DFT results

PET-OMat-S+D3(BJ) (machine-learned potential) gives a free-standing 2D crystal of MnBi2Te4 (space group R-3m, #166) (1-layer) a cleavage energy of 0.41 J/m². PBE+D3(BJ) predicts that a free-standing 2D crystal of PbTiBr6 (space group R3, #146) (2-layer stack) has a cleavage energy of 0.21 J/m².